Crystal; Symmetry; System; Theory; Volume [Å³/atom]
La3CuPbS7; P63; -; r2SCAN meta-GGA; 24.1
rubidium thallium silver telluride RbTlAg2Te2; Pnnm; ordered, space group P2/m, 75% unlike pairs; HSE06 hybrid DFT; 33.2